Computed values

1. (010) GeSiC surface (Imm2, orthorhombic), 5.1 Å film: DFT-PBEsol mean distance to the closest neighbouring atom 2.010 Å, film thickness t from the outermost nuclear positions 4.545 Å, shortest nearest-neighbor distance 1.853 Å
2. ScMnNi2P2 (Pmc21), (010) surface, 20.6 Å film: DFT-PBEsol mean distance to the closest neighbouring atom 2.320 Å, film thickness t from the outermost nuclear positions 19.48 Å, shortest nearest-neighbor distance 2.180 Å
3. CoPtNi2Si4 (P21/m), (001) surface, 7.7 Å film: DFT-PBEsol mean distance to the closest neighbouring atom 2.306 Å, film thickness t from the outermost nuclear positions 6.647 Å, shortest nearest-neighbor distance 2.260 Å
4. (111) L12 Fe<sub>3</sub>Ge surface, 4.1 Å film: DFT-PBEsol mean distance to the closest neighbouring atom 2.448 Å, film thickness t from the outermost nuclear positions 2.537 Å, shortest nearest-neighbor distance 2.410 Å
5. (010) Pb<sub>3</sub>Se<sub>2</sub>Te surface (C2/m, monoclinic), 20.2 Å film: DFT-PBE mean distance to the closest neighbouring atom 3.027 Å, film thickness t from the outermost nuclear positions 18.27 Å, shortest nearest-neighbor distance 2.925 Å
6. cadmium zinc sulfide CdZnS<sub>2</sub> (R3m, rhombohedral), (11-20) face, 7.9 Å film: DFT-PBEsol mean distance to the closest neighbouring atom 2.347 Å, film thickness t from the outermost nuclear positions 6.693 Å, shortest nearest-neighbor distance 2.243 Å
7. (010) orthorhombic silver sulphate surface (Fddd, orthorhombic), 11.3 Å film: DFT (r2SCAN) mean distance to the closest neighbouring atom 1.731 Å, film thickness t from the outermost nuclear positions 10.02 Å, shortest nearest-neighbor distance 1.473 Å
8. (100) silica surface (Pna2<sub>1</sub>, orthorhombic), 10.3 Å film: DFT-PBE mean distance to the closest neighbouring atom 1.585 Å, film thickness t from the outermost nuclear positions 9.234 Å, shortest nearest-neighbor distance 1.530 Å
9. SnGeSe<sub>4</sub> (C2/m, monoclinic), two-dimensional crystal, 2 layers: PBE+D3(BJ) mean distance to the closest neighbouring atom 2.612 Å, vertical height h between the lowest and highest atoms 9.081 Å, mean interlayer distance 5.943 Å
10. magnesium nickel silver germanide MgNi<sub>2</sub>AgGe<sub>2</sub> (Pmn2<sub>1</sub>, orthorhombic), (100) face, 8.1 Å film: DFT-PBE mean distance to the closest neighbouring atom 2.471 Å, film thickness t from the outermost nuclear positions 6.578 Å, shortest nearest-neighbor distance 2.304 Å
11. InAlPSb (P3m1), (11-20) surface, 4.2 Å film: DFT-PBEsol mean distance to the closest neighbouring atom 2.433 Å, film thickness t from the outermost nuclear positions 2.912 Å, shortest nearest-neighbor distance 2.314 Å
12. strontium palladium oxide Sr<sub>2</sub>PdO<sub>3</sub> (Immm, orthorhombic), (010) face, 7.9 Å film: DFT (r2SCAN) mean distance to the closest neighbouring atom 2.169 Å, film thickness t from the outermost nuclear positions 6.326 Å, shortest nearest-neighbor distance 1.973 Å